Computed values

1. MnCuZn2 (space group Fm-3m): r2SCAN L* (CIELAB colour) 78, a* value 10, CIE 1976 b* coordinate 28, C*ab 30
2. triclinic HgBe2In2I6 (space group P-1, No. 2): r²SCAN+rVV10 E_hull 52 meV per atom, atomisation energy per atom 2.54 eV atom⁻¹, density ρ 5.21 g/cm³, formation energy per atom including spin-orbit coupling -0.469 eV atom⁻¹
3. Ca5AuGa4 (space group P4/mmm): r2SCAN DOS at EF 0.47 per eV per atom
4. monoclinic MoRu (space group C2/m, No. 12): r2SCAN mean Bader charge on molybdenum atoms 0.51 e, mean Bader charge on ruthenium atoms -0.51 e
5. monoclinic Ca6Ag3Ge5 (space group Cm, No. 8): r2SCAN bulk resistivity times mean free path along the axis where the product is largest 233 ×10⁻¹⁶ Ω m²
6. monoclinic La2In2Sn (space group C2/m, No. 12): r2SCAN occupation n_5d per La atom 2.1, occupied La 5d band centre relative to EF -1.79 eV, occupation n_4f per La atom 0.1, occupied La 4f band centre relative to EF -1.28 eV, occupation n_5s per In atom 1.1, occupied In 5s band centre relative to EF -5.59 eV
7. tetragonal Ca2FeSbO6 (space group I4/m, No. 87): r²SCAN+U band gap pressure coefficient 0.4 meV/GPa, calculated volumetric deformation potential of the energy gap -0.07 eV, calculated volume deformation potential of the minimum direct band gap -1.43 eV, volume dependence of the magnetic moment, ∂ln m/∂ln V 0.00, bulk modulus (K) 169 GPa
8. orthorhombic Ba3Mg4Sn4 (space group Immm, No. 71): r2SCAN (remark: metallic, and in good metals electrons carry most of the heat) B/G 1.25, speed of sound (longitudinal) 4.05 km s⁻¹, transverse sound velocity 2.52 km s⁻¹, mean sound velocity vm 2.78 km s⁻¹, Debye characteristic temperature 264 K, minimum lattice thermal conductivity 0.52 W/mK